Simulation summary

compound; symmetry; system; theory; average DOS within approximately ±0.4 eV of the Fermi level [states/eV per atom]
tetragonal PPd₅Zn; P4/mmm; neutral interstitial palladium (Pdᵢ), 28 atoms/cell; HSE; 0.275